Calculated properties

Within DFT (r2SCAN), Fe1 Si5 [No. 140] (biaxially strained by -1% in the (001) plane) is found to have an out-of-plane strain ε⊥ for the (001) orientation of 0.390 %.
Within DFT (r2SCAN), La5 P1 Sb4 [No. 139] (biaxially strained by +2.4% in the (001) plane) is found to have an out-of-plane strain ε⊥ for the (001) orientation of -0.645 %.
Cu4 Sn2 Sr1 [No. 140] (biaxially strained by +2.4% in the (001) plane) was studied in DFT (r2SCAN), where its out-of-plane strain ε⊥ for the (001) orientation equals -1.002 %.
Cr1 N4 Ti4 [No. 87] (biaxially strained by +1.2% in the (001) plane) was studied in DFT (r2SCAN), where its out-of-plane strain ε⊥ for the (001) orientation equals -0.678 %.
Co4 Ga1 Ni3 [No. 139] (biaxially strained by +1% in the (001) plane) was studied in DFT (PBEsol), where its out-of-plane strain ε⊥ for the (001) orientation equals -1.213 %.
Au4 Ca3 Sc1 [No. 123] (biaxially strained by -3% in the (001) plane) was studied in DFT (r2SCAN), where its out-of-plane strain ε⊥ for the (001) orientation equals 3.327 %.
In1 Mn1 Nb2 [No. 123] (biaxially strained by -0.5% in the (001) plane) was studied in DFT (r2SCAN), where its out-of-plane strain ε⊥ for the (001) orientation equals 0.369 %.
Fe2 Ni3 V1 [No. 123] (biaxially strained by +1.6% in the (001) plane) was studied in DFT (PBEsol), where its out-of-plane strain ε⊥ for the (001) orientation equals -1.485 %.
Nb1 Pt5 Zn2 [No. 139] (biaxially strained by -1% in the (001) plane) was studied in DFT (r2SCAN), where its out-of-plane strain ε⊥ for the (001) orientation equals 1.338 %.
IrMn [P4/mmm] (+1% biaxial strain in the (001) plane) was studied in DFT (PBEsol), where its out-of-plane strain ε⊥ for the (001) orientation equals -0.825 %.
InSe [I4/mmm] (+0.5% biaxial strain in the (001) plane) was studied in DFT (r2SCAN), where its out-of-plane strain ε⊥ for the (001) orientation equals -0.244 %.
Within DFT (r2SCAN), beta-Bi2O3 (biaxially strained by +0.5% in the (001) plane) is found to have an out-of-plane strain ε⊥ for the (001) orientation of -0.152 %.
Within hybrid DFT (HSE06), Ag1 Cu2 F8 Sc1 [No. 82] (biaxially strained by +1.2% in the (001) plane) is found to have an out-of-plane strain ε⊥ for the (001) orientation of -1.837 %.
FeTi2Ga2 [P4/mbm] (+3% biaxial strain in the (001) plane) was studied in DFT (PBEsol), where its out-of-plane strain ε⊥ for the (001) orientation equals -3.070 %.
In1 Pt2 Sb1 Ti2 [No. 122] (biaxially strained by +1.2% in the (001) plane) was studied in hybrid DFT (HSE06), where its out-of-plane strain ε⊥ for the (001) orientation equals -1.249 %.
Within DFT (PBEsol), Cl2 Cr1 F4 La1 [No. 139] (biaxially strained by +1% in the (001) plane) is found to have an out-of-plane strain ε⊥ for the (001) orientation of -0.181 %.
Within DFT (r2SCAN), Pd2Ge [P4/nmm] (+1.2% biaxial strain in the (001) plane) is found to have an out-of-plane strain ε⊥ for the (001) orientation of -0.983 %.
Within hybrid DFT (HSE06), Mo1 N4 Na2 Si1 [No. 82] (biaxially strained by +1.5% in the (001) plane) is found to have an out-of-plane strain ε⊥ for the (001) orientation of -1.586 %.
Within DFT (r2SCAN), stannite Cu2HgSnS4 (biaxially strained by -2% in the (001) plane) is found to have an out-of-plane strain ε⊥ for the (001) orientation of 2.668 %.
La2 P1 [No. 139] (biaxially strained by -1.5% in the (001) plane) was studied in DFT (r2SCAN), where its out-of-plane strain ε⊥ for the (001) orientation equals 0.921 %.
Within DFT (r2SCAN), In3GaAs4 [I4/mmm] (+1.6% biaxial strain in the (001) plane) is found to have an out-of-plane strain ε⊥ for the (001) orientation of -0.640 %.
As1 Pb1 Pd5 [No. 123] (biaxially strained by -1.6% in the (001) plane) was studied in DFT (r2SCAN), where its out-of-plane strain ε⊥ for the (001) orientation equals 1.988 %.
Within DFT (PBEsol), Al1 Ga1 In2 Ni12 [No. 139] (biaxially strained by -2.4% in the (001) plane) is found to have an out-of-plane strain ε⊥ for the (001) orientation of 3.192 %.
Co2 Fe1 N1 Pt1 [No. 123] (biaxially strained by -1% in the (001) plane) was studied in DFT (PBEsol), where its out-of-plane strain ε⊥ for the (001) orientation equals 0.750 %.